First-principles data

According to GLLB-SC, KTlI2 (space group R-3m) has a calculated smallest direct gap of 5.232 eV.
According to r²SCAN, Ta<sub>2</sub>IrAl<sub>5</sub> (space group C2/m, monoclinic) (+1.2% strain applied along the [010] axis) has a longest distance from Al to its first shell of neighbours of 2.839 Å and a mean transverse strain of -0.294 %.
At the HSE06 level, Cd<sub>3</sub>S<sub>2</sub>Te (space group Cm, monoclinic) (chemically ordered, P1) shows a volume of 28.6 Å³ per atom.
According to MACE-MPA-0 (machine-learned potential), FeCo<sub>3</sub>Ni<sub>4</sub> (space group Immm, orthorhombic) has a volume of 11.1 Å³ per atom.
According to r²SCAN, Sc<sub>2</sub>Pd<sub>4</sub>ZnIn (space group R-3m, rhombohedral) has a lattice constant a of 4.548 Å, a lattice constant c of 22.36 Å, a density of 8.655 g/cm³, a mean distance to the nearest neighbour of 2.716 Å, a shortest distance from Zn to its first shell of neighbours of 2.695 Å and a longest distance from Zn to its first shell of neighbours of 2.769 Å.
At the PBEsol level, CsPbInCl6 (space group P312) (+1.5% biaxial strain in the (0001) plane) shows a volume of 36.2 Å³ per atom.
According to vdW-DF-C09, CaPtGa<sub>6</sub> (space group P4/mmm, tetragonal) (+0.5% isotropic strain within the (001) plane) has a calculated band gap of 0.00 eV.
At the LDA level, BTe (space group Fmm2, orthorhombic) (shear strain of +3.38% between the [010] and [100] directions) (remark: doubtful) shows a hole mass (harmonic mean over directions) of 0.287 m_e.
According to PBEsol, Hf<sub>2</sub>TiPd<sub>4</sub>P<sub>4</sub> (space group Pm, monoclinic) (uniaxial [001] strain of -2.25%, laterally clamped) has an energy relative to the unstrained cell of 8.383 meV/atom and a uniaxial stress, positive in tension of -7.703 GPa.
At the r²SCAN+rVV10 level, Ti<sub>4</sub>NiAg (space group P4/mmm, tetragonal) (+2% isotropic strain within the (110) plane) shows a volume of 15.9 Å³ per atom.
According to r²SCAN, MnSeO4 (space group Cmcm) (-2.25% biaxial strain in the (001) plane) has a largest spin moment on one atom of 4.557 μB, an energy relative to the unstrained cell of 5.718 meV/atom and a mean in-plane stress, positive in tension of -2.895 GPa. In the lab, unstrained MnSeO4 (α, NiSO4 type, Cmcm) shows an ordered moment of 4.76 μB (for Mn, 5 K, neutron diffraction).
According to r²SCAN-L, Co<sub>2</sub>Pd<sub>3</sub>Ni (space group C2/m, monoclinic) has a density of states within about 0.2 eV of the Fermi level of 1.024 states/eV per atom, a spin polarisation near the Fermi level of -73.87 % and a largest spin moment on one atom of 1.965 μB.
According to mBEEF, NiCu<sub>5</sub>Sn<sub>2</sub> (space group Pmm2, orthorhombic) has a density of states within about 0.2 eV of the Fermi level of 0.333 states/eV per atom.
At the PBEsol level, beta-magnesium pyrovanadate shows an electron effective mass of 5.25 electron masses.
At the AM05 level, YTiPt<sub>6</sub> (space group P4/mmm, tetragonal) (remark: doubtful: it includes the strain energy of another functional's geometry) shows a formation energy of -0.93 eV per atom.
According to TPSSh, BeMg<sub>3</sub>S<sub>2</sub>Se<sub>2</sub> (space group R3m, rhombohedral) has a calculated band gap of 3.63 eV.
At the PBEsol level, lead orthogermanate (space group I4/mmm, tetragonal) shows a formation energy of -1.36 eV per atom.
At the EAM (force field) level, Ta<sub>3</sub>Mo<sub>4</sub> (space group R3m, rhombohedral) shows an elastic Debye temperature of 352.8 K.
At the LDA level, In<sub>2</sub>Te<sub>2</sub>ClBr (space group Cm, monoclinic) shows a calculated smallest direct gap of 1.565 eV.
At the HSE06 level, CaY<sub>2</sub>GaO (space group P4/mmm, tetragonal) shows a calculated band gap of 0.00 eV.
According to HSE06, Zn3Hg2S4Te (space group Imm2) has a calculated band gap of 0.71 eV.
According to MS-PBEl, Sr<sub>6</sub>Pt<sub>2</sub>Au (space group P-31m, trigonal) (+1.2% isotropic strain within the (0001) plane) (remark: doubtful: the k-mesh, or the interpolation on it, may be too coarse) has a density of states within about 0.2 eV of the Fermi level of 0.548 states/eV per atom.
According to PBEsol, Hf2TaV3C4 (space group P-3m1) has a calculated band gap of 0.00 eV.
According to HSEsol+SOC, Ti<sub>3</sub>GaC (space group Pm-3m, cubic) (-3% isotropic strain within the (001) plane) has a volume of 13.1 Å³ per atom.
According to PBEsol+DMFT, Co3AgCu3 (space group Imm2) has a largest lasting moment of a d shell in the paramagnet of 1.216 μB, a largest instantaneous moment of a d shell of 1.683 μB and a mass enhancement of the quasiparticles of 3.033.
At the r²SCAN level, MgPb<sub>2</sub> (space group Pnma, orthorhombic) shows a density of states within about 0.4 eV of the Fermi level of 0.443 states/eV per atom.
According to r²SCAN, Ni<sub>6</sub>CuAu (space group P2/m, monoclinic) has a lattice constant a of 4.394 Å, a lattice constant b of 2.578 Å, a lattice constant c of 8.379 Å, a density of 10.90 g/cm³, a mean distance to the nearest neighbour of 2.472 Å and a β of the conventional cell of 100.6 °.
At the PBEsol level, CsKVF<sub>2</sub>Br<sub>4</sub> (space group I-4m2, tetragonal) shows a hole mass (harmonic mean over directions) of 3.471 m_e and a largest spin moment on one atom of 0.948 μB.
At the PBEsol level, ZrV<sub>2</sub>N (space group P4/nmm, tetragonal) shows a density of 6.749 g/cm³, a mean distance to the nearest neighbour of 2.187 Å, a lattice constant a of 3.176 Å, a lattice constant c of 10.10 Å and a mean distance from the V site to its first shell of neighbours of 2.550 Å.
At the r²SCAN level, CdCuZn<sub>2</sub>O<sub>4</sub> (space group P2/m, monoclinic) (at 8 GPa) shows a density of states within about 0.2 eV of the Fermi level of 0.416 states/eV per atom.
At the MACE-MPA-0 (machine-learned potential) level, MoNi<sub>3</sub> (space group R-3m, rhombohedral) shows a formation energy of 0.13 eV per atom.
According to optPBE-vdW, CdSnAsSb (space group Cc, monoclinic) (+2% strain applied along the [001] axis) has a volume of 33.4 Å³ per atom.